First-principles data

Formula  Symmetry  System  Method  Remark  Result
bixbyite indium(III) oxide  -  Cr(In) center, C2-symmetric In site, charge +1, 2 unpaired electrons  DFT-PBEsol  -  Cr self-force constant along the softest principal axis 16.0 eV/Å²; on-site IFC of Cr (intermediate axis) 19.3 eV/Å²; on-site force constant of Cr along the stiffest direction 22.2 eV/Å²
wurtzite zinc(II) oxide  -  Mo(Zn) center, charge +4, no free-carrier scattering, averaged over directions  r2SCAN + T-matrix and Boltzmann transport  this method missed its lab check on dopants that give free carriers; the defect's scattering is probably a little low; the change in the bonds probably reaches beyond the atoms calculated; rough, as a distortion around the defect is nearly unstable  threshold defect concentration (10% decrease in lattice thermal conductivity κ_lat, 300 K) 2.3e+18 per cm³; threshold defect concentration (50% decrease in lattice thermal conductivity κ_lat, 300 K) 4.4e+19 per cm³
dissociative attachment of a free electron to CHF2I (gas phase, products CF2I⁻ and H)  -  -  B2GP-PLYP-D3(BJ)//ωB97X-D3(BJ)  not checked against measurements  thermochemical onset at 0 K 1.71 eV
CH3C(CH)CH2 adsorbed on Al-terminated RuAl(100)  -  -  rev-vdW-DF2  -  shortest C–Al bond length between adsorbate and surface 2.08 Å; length of the longest C-C bond within the adsorbed species 1.51 Å
gaseous Si(CH3)3(OSiH2OSiH2Cl)  -  -  ωB97X-D3(BJ)  -  total dipole moment 1.10 D
wurtzite-structure GaN containing 8.33 at.% magnesium and 8.33 at.% zirconium relative to total cations  -  stress-free, one quasi-random Ga40Mg4Zr4N48 cell  DFT-HSE06  not checked against measurements  squared thickness-mode coupling factor k_t² 4.2 %
cleavage of the CoCl2–C2H4 bond in gas-phase CoCl2(C2H4)  -  -  PBE0-D3(BJ)//ωB97X-D3(BJ)  not checked against measurements  BDE(0 K) 0.60 eV
Si–F bond cleavage in Si(OH)2F-F by OH⁻ in aqueous solution  -  3 further explicit waters, etchant at 1 mol/L, an alternative to the lowest path found, associative path  ωB97M-V/SMD//B3LYP-D4  this method missed its lab check  largest free energy barrier at 25 °C measured from the reactants or any preceding minimum 56.9 kJ mol⁻¹
Zr adatom on the mixed Si/Zr-terminated ZrSi(111) surface (CrB structure)  -  ideal cut, lowest-energy termination  DFT-PBEsol  the same calculation in r2SCAN missed its lab check on pure metals' adatoms; uses lower magnetic states in which it wasn't relaxed; the path runs obliquely to this direction  E_m∥, migration barrier in the [1-10] direction 0.93 eV; activation energy for diffusion along [1-10] (formation + migration), stoichiometric crystal at 300 °C 3.59 eV; migration energy perpendicular to [1-10] 0.93 eV; Arrhenius activation energy for diffusion (formation + migration) at right angles to [1-10], stoichiometric material at 300 °C 3.59 eV
the reaction CH3C(CH2)CHC(CH3)CH2O* → CH3C(CH)CHC(CH3)CH2O* + H* on Ru(0001)  -  -  optB88-vdW//rev-vdW-DF2  the same calculation in rev-vdW-DF2 missed its lab check  activation energy (E_a) relative to the adsorbed reactant state 0.42 eV
monoclinic (P21/c) ZrO2 with In on 6.25% of the cation sites and Ta on 6.25% of the cation sites  -  stress-free, one quasi-random Zr28In2Ta2O64 cell  DFT-r2SCAN  not checked against measurements  shortest lattice parameter of the pseudocubic cell 5.146 Å; intermediate pseudocubic lattice parameter 5.215 Å; long-axis lattice parameter of the pseudocubic cell 5.327 Å
elementary step CH3CCH* → CH3C* + CH* on NiAl(110) with mixed Al/Ni termination  -  -  r2SCAN+rVV10//rev-vdW-DF2  not checked against measurements  Δ_rE for separately adsorbed species 0.72 eV
m-ZrO2(-111) (clean)  -  reaction Hf(NMe2)3* → Hf(NMe2)2* + NMe2* (further dissociation; following Hf(NMe2)4 → Hf(NMe2)3* + NMe2*; the grafted Hf is bonded to three O of the surface), 1.33 nm² cell  ωB97M-V//r2SCAN+rVV10  not checked against measurements  activation energy barrier (E_a) 1.56 eV; reverse reaction barrier 0.20 eV
gas-phase dissociative electron attachment e⁻ + Te(iPr)F → TeF⁻ + iPr  -  -  ωB97M-V//ωB97X-D3(BJ)  not checked against measurements  thermochemical onset at 0 K 0.01 eV
2H-MoS2  P63/mmc  C on S's site next to interstitial H, 2H polytype, at the measured lattice, charge -1, C3v symmetry  DFT-r2SCAN  -  bond length r(H–C) in the defect centre 1.091 Å; total magnetic moment (spin contribution) 0 μB
the reaction (EtCp)* → cyclo[C(CHCH3)CHCHCHCH]* + H* on Mo(110)  -  -  harmonic transition-state theory on optB88-vdW//rev-vdW-DF2  the same calculation in rev-vdW-DF2 missed its lab check on barriers  log10 of the forward rate constant in s⁻¹ at 200 °C 12.2; log10 of the forward rate constant in s⁻¹ at 300 °C 12.3; log10 of the forward rate constant in s⁻¹ at 400 °C 12.4; log10 k_b (s⁻¹ per site, unit coverages) at 300 °C 6.5